DFT results

FeTi₃Hf₂ (space group R-3m, #166) | optPBE-vdW (remark: doubtful: it includes the strain energy of another functional's geometry) | E_f -0.1 eV per atom
CaGe₄O₄ (space group I4₁/amd, #141) | HSE06 (remark: doubtful: two programs disagree under PBEsol) | E_f -0.7 eV per atom
Sc5Ag4In (space group P4/mmm) | PBEsol | E_f -0.3 eV per atom
KLaF₄ (space group P4/mmm, #123) | r2SCAN | E_f -4.0 eV per atom